First-principles data

Within DFT-PBE, hexagonal ScCoO3 in P63/mmc (at 3 GPa) (remark: doubtful: it includes the strain energy of another functional's geometry) is found to have a ΔH relative to P4mm of -318.2 meV/atom.
Within DFT-PBEsol, tetragonal In4Cl3Br in P4/mmm (at 4.5 GPa) is found to have a volume per atom of 23.8 Å³/atom.
cubic CsRbSnI6 in F-43m was studied in rSCAN (remark: doubtful: it includes the strain energy of another functional's geometry), where its formation energy from the elements equals -1.18 eV per atom.
Within DFT (LDA), hexagonal Ir2Si in P63/mmc (remark: without LO-TO splitting) is found to have a highest optical phonon frequency at Γ of 372 cm⁻¹.
monoclinic BaCoNiF6 in Cc was studied in PBE+U, where its calculated gap between occupied and unoccupied bands at the sampled k-points (may overestimate the band gap, reported as 0 below 0.1 eV) equals 3.57 eV.
A free-standing 2D crystal of Ge2MoCrTe6 (+2% biaxial strain in its plane) was studied in DFT-PBE, where its ionization potential (IP) equals 5.11 eV.
PtNi3Ge4 in Cmmm was studied in LAK, where its electronic density of states near the Fermi level (within about 0.2 eV) equals 0.432 states/eV per atom.
monoclinic CoCdSb2S2 in Pm (-3% biaxial strain in the (001) plane) was studied in DFT (LDA) (remark: doubtful), where its E_strain equals 17.06 meV/atom.
CrZr4NbN6 in P-3m1 was studied in PET-OMat-S (machine-learned potential), where its compression modulus equals 242 GPa.
Within DFT-PBEsol, CrMoN2 in P-3m1 (+2.25% uniaxial strain along [1-100]) is found to have an electronic density of states near the Fermi level (within about 0.2 eV) of 0.669 states/eV per atom, a ⟨vF⟩ of 4.358 10⁵ m/s, an E_strain of 7.068 meV/atom and a uniaxial stress (+ tensile, − compressive) of 11.16 GPa.
trigonal In3Ga4AlSe8 in P3m1 (+1% uniaxial strain along [1-100]) was studied in PBE+D3(BJ), where its mean transverse strain ε_trans equals -0.250 %.
rhombohedral In4AlAs2Sb3 in R3m was studied in PET-OMAD-S+D3(BJ) (machine-learned potential), where its volume per atom equals 29.8 Å³/atom.
Within DFT-PBE, trigonal Cs2MnPtI6 in P-3m1 is found to have a formation energy from the elements of -0.85 eV per atom.
Within DFT (LDA), hexagonal AgPtAu2 in P-6m2 (remark: doubtful) is found to have a ⟨vF⟩ of 9.385 10⁵ m/s.
orthorhombic LiLaVAs2 in Pmmm (+1.2% biaxial strain in the (100) plane) was studied in DFT-PBEsol, where its unit-cell parameter a equals 4.016 Å, its length of lattice vector b equals 4.175 Å, its lattice constant c equals 5.800 Å, its ρ equals 5.919 g cm⁻³, its average nearest-neighbor distance equals 2.677 Å and its shortest As nearest-neighbour distance equals 2.530 Å.
Within DFT-PBEsol, rhombohedral BAlN2 in R3m is found to have a ρ of 3.333 g cm⁻³, an average nearest-neighbor distance of 1.642 Å, a unit-cell parameter a of 2.847 Å, a lattice constant c of 14.01 Å and a ⟨d⟩ from the B site to its 4 NNs of 1.674 Å.